Computed values

crystal	case	theory	remark	peak total electron-impact ionization cross section [Å²]
gaseous InF3	name: indium trifluoride	binary-encounter-Bethe (BEB) theory on G0W0 levels//ωB97X-D3(BJ)	this method missed its lab check	7.51
gaseous SnF3(NH2)	name: amidotrifluorotin	binary-encounter-Bethe (BEB) theory on Hartree-Fock orbitals with an ωB97M-V threshold	this method missed its lab check	7.74
gaseous PH2(OMe)	name: methoxyphosphine	binary-encounter-Bethe (BEB) theory on Hartree-Fock orbitals with an ωB97M-V threshold	this method missed its lab check	8.14
gaseous InO(OH)	name: hydroxooxoindium	binary-encounter-Bethe (BEB) theory on G0W0 levels//ωB97X-D3(BJ)	this method missed its lab check	8.35